Simulation summary

1. AlF/Ru(0001): detailed balance with unit sticking on optB88-vdW//rev-vdW-DF2 (remark: the same calculation in rev-vdW-DF2 missed its lab check on binding energies) common logarithm of the desorption rate coefficient k$_{des}$ in s⁻¹ at 200 °C -13.9, common logarithm of the desorption rate coefficient k$_{des}$ in s⁻¹ at 300 °C -8.8, common logarithm of the desorption rate coefficient k$_{des}$ in s⁻¹ at 400 °C -5.3